Computed values

O vacancy near the nitrided SiO$_{2}$/Si(110) interface, within a-SiO$_{2}$, 3.4 Å beyond interface 1, first shell of 2 Si by TASK (remark: one site in one model; shallow levels aren't counted) => Fermi-level-independent charge state within the band gap of Si 0.00 e